Calculated properties

| Compound | Case | Theory | Lowest ω_opt(Γ) (< 0 if imaginary) [1/cm] | Average ε_∞ | Direction-averaged n(0) | experimental value |
|---|---|---|---|---|---|---|
| tetragonal PbTiO3 | +4.5% strain along the [110] axis, no transverse cell relaxation | DFT-PBEsol | 70.54 | 7.035 | 2.652 | unstrained PbTiO3 (P4mm): electronic permittivity 6.25; unstrained PbTiO3 (tetragonal, P4mm): refractive index 2.75 (at 589 nm) |